Computed values

According to r²SCAN+rVV10, the neutral Te vacancy in AgLaBaTe₃ (Cmcm) has a total magnetic moment difference (cell with one vacancy minus perfect cell) of 0.00 Bohr magnetons.
At the r²SCAN level, the neutral N vacancy in Nb₃Ti₁₃N₁₆ (Pm-3m) shows a total magnetic moment difference (cell with one vacancy minus perfect cell) of 0.00 Bohr magnetons.